DFT results

According to RPBE on r2SCAN geometries, the recoil ejection of O from the surface of fluorinated (-111) facet of m-HfO2 carrying 18.3 F per nm² (momentum imparted along the outward normal to O lying 2.94 Å below the uppermost atom and held to the surface by 4 O-Hf bonds, 1.31 nm² surface cell at 0 K) (remark: not checked against measurements) has a frozen-atom removal energy (to take neutral O far away with every atom frozen) of 8.66 eV.

At the r²SCAN level, the recoil ejection of AlCl3 from the surface of amorphous Al2O3 bearing OH, reconstructed and then loaded with 5.4 HCl per square nanometre (AlCl3 recoiling as a unit along the outward normal, bound to the surface by 1 Al–O bond, its Al initially 1.57 Å below the uppermost atom, 1.11 nm² supercell at 0 K) (remark: not checked against measurements; a learned potential made the glass) shows a frozen-atom removal energy (to take neutral AlCl3 far away with every atom frozen) of 4.45 eV.

At the r2SCAN+rVV10 on r2SCAN geometries level, the recoil ejection of H from the surface of clean Si(100)-p(2×2) buckled-dimer surface after addition of 6.8 HCl per nm² (hydrogen at a depth of 1.87 Å from the slab's highest atom, attached through 1 H–Si bond, recoiling perpendicularly outward, 0 K, 1.18 nm² cell) (remark: the same calculation in r2SCAN missed its lab check on differences between elements' cohesive energies) shows a frozen-atom removal energy (to take neutral H far away with every atom frozen) of 3.47 eV.

According to r²SCAN, the recoil ejection of GeCl from the surface of (2×1)-reconstructed Si0.5Ge0.5(100) surface with every dimer atom capped by a single Cl (GeCl recoiling as a unit along the outward normal, bound to the surface by 3 Ge–Si bonds, its Ge initially 2.09 Å below the uppermost atom, 1.22 nm² supercell at 0 K) (remark: not checked against measurements) has a frozen-atom removal energy (to take neutral GeCl far away with every atom frozen) of 5.43 eV.

At the r2SCAN+rVV10 on r2SCAN geometries level, the recoil ejection of F from the surface of surface obtained by adding 4.4 F atoms per nm² to bare Al(110) (outermost F coordinated to 1 Al of the surface, kicked straight out along the normal, lateral cell area 0.90 nm², 0 K) (remark: the same calculation in r2SCAN missed its lab check on differences between elements' cohesive energies) shows a frozen-atom removal energy (to take neutral F far away with every atom frozen) of 7.06 eV.

At the r²SCAN level, the recoil ejection of Br from the surface of clean Ge(100)-p(2×2) buckled-dimer surface after addition of 4.7 Br atoms per nm² (outermost Br coordinated to 1 Ge of the surface, kicked straight out along the normal, lateral cell area 1.28 nm², 0 K) (remark: this method missed its lab check on differences between elements' cohesive energies) shows a frozen-atom removal energy (to take neutral Br far away with every atom frozen) of 3.05 eV.

According to RPBE on r2SCAN geometries, the recoil ejection of TiCl from the surface of initially clean TiN(100) surface with Cl added to a coverage of 5.6 × 10¹⁴ cm⁻² (TiCl recoiling as a unit along the outward normal, bound to the surface by 5 Ti–N bonds, its Ti initially 2.25 Å below the uppermost atom, 0.71 nm² supercell at 0 K) (remark: not checked against measurements) has a frozen-atom removal energy (to take neutral TiCl far away with every atom frozen) of 7.19 eV.

According to r2SCAN+rVV10 on r2SCAN geometries, the recoil ejection of Cl from the surface of initially bare amorphous InGaZnO4, then modified (added HCl: 1.7 per nm²) (kick along the outward normal to the Cl atom, which has 1 Cl-Ga bond to the surface and lies 0.61 Å below the highest atom, 1.16 nm² cell at 0 K) (remark: not checked against measurements; a learned potential made the glass) has a frozen-atom removal energy (to take neutral Cl far away with every atom frozen) of 4.45 eV.

According to RPBE on r2SCAN geometries, the recoil ejection of N from the surface of clean (100) surface of VN (momentum imparted along the outward normal to N lying 0.09 Å below the uppermost atom and held to the surface by 5 N-V bonds, 0.67 nm² surface cell at 0 K) (remark: not checked against measurements) has a frozen-atom removal energy (to take neutral N far away with every atom frozen) of 6.67 eV.

At the r²SCAN level, the recoil ejection of Cu from the surface of surface obtained by adding 8.4 Cl atoms per nm² to bare Cu(110) (kick along the outward normal to Cu, 7 Cu-Cu and 2 Cu-Cl bonds to the surface, 1.82 Å below the highest atom, 0.72 nm² cell at 0 K) (remark: this method missed its lab check on differences between elements' cohesive energies) shows a frozen-atom removal energy (to take neutral Cu far away with every atom frozen) of 4.49 eV.

According to r2SCAN+rVV10 on r2SCAN geometries, the recoil ejection of MoF from the surface of surface obtained by adding 1.3 F atoms per nm² to bare Mo(100) (kick along the outward normal to the group MoF as a whole with ligands that it shared with its neighbours, which has 9 Mo-Mo and 1 F-Mo bonds to the surface and whose Mo lies 1.69 Å below the highest atom, 0.79 nm² cell at 0 K) (remark: the same calculation in r2SCAN missed its lab check on differences between elements' cohesive energies) has a frozen-atom removal energy (to take neutral MoF far away with every atom frozen) of 7.93 eV.

According to HSE06 on r2SCAN geometries, the recoil ejection of Zn from the surface of bare wurtzite ZnO(10-10) (kick along the outward normal to the Zn atom, which has 4 Zn-O bonds to the surface and lies 0.84 Å below the highest atom, 1.34 nm² cell at 0 K) (remark: not checked against measurements) has a frozen-atom removal energy (to take neutral Zn far away with every atom frozen) of 7.73 eV.

According to RPBE on r2SCAN geometries, the recoil ejection of AlF from the surface of AlN(0001), with NH2 on three in four of the top Al atoms and NH3 on the rest, then modified (NH2 replaced by F: 1.0 per nm²) (AlF recoiling as a unit along the outward normal, bound to the surface by 3 Al–N bonds, its Al initially 2.52 Å below the uppermost atom, 1.00 nm² supercell at 0 K) (remark: not checked against measurements) has a frozen-atom removal energy (to take neutral AlF far away with every atom frozen) of 8.30 eV.

According to r²SCAN, the recoil ejection of W from the surface of pristine W(100) (recoil direction 25° off the outward surface normal, random unblocked azimuth, given to an outermost W atom with 9 W-W bonds to the surface, 0.80 nm² supercell, 0 K) (remark: this method missed its lab check on differences between elements' cohesive energies; r2SCAN probably overstates the slab's magnetism; the free atom's calculated spin isn't the real one's) has a frozen-atom removal energy (to take neutral W far away with every atom frozen) of 7.83 eV.

At the RPBE on r2SCAN geometries level, the recoil ejection of O from the surface of pristine α-MoO3(010) (momentum imparted along the outward normal to O lying 1.95 Å below the uppermost atom and held to the surface by 2 O-Mo bonds, 1.29 nm² surface cell at 0 K) (remark: not checked against measurements) shows a frozen-atom removal energy (to take neutral O far away with every atom frozen) of 6.71 eV.

According to HSE06 on r2SCAN geometries, the recoil ejection of N from the surface of unsupported monolayer h-BN (kick 25° from the outward normal at a random open azimuth to the outermost N, which has 3 N-B bonds to the surface, 4.06 nm² cell at 0 K) (remark: not checked against measurements) has a frozen-atom removal energy (to take neutral N far away with every atom frozen) of 13.44 eV.